Computed values

Task: estimate the hybrid DFT (HSE06) result for O-site vacancy in amorphous quaternary In–Al–Zn–O, In:Al:Zn = 3:1:2 (remark: a learned potential made the glass; not checked against measurements).
Answer: standard deviation across sites of the minimum activation energy for a single vacancy jump, in the +2 charge state 0.22 eV

Task: estimate the HISS result for oxygen vacancy (V_O) in amorphous indium yttrium oxide with In:Y = 5:1 (remark: a learned potential made the glass; not checked against measurements; only 6 of 12 sites gave a value; in r2SCAN it would probably ionise first at most sites; a larger cell would probably lower r2SCAN's barrier at most sites).
Answer: standard deviation across sites of the minimum activation energy for a single vacancy jump, in the 0 charge state 0.53 eV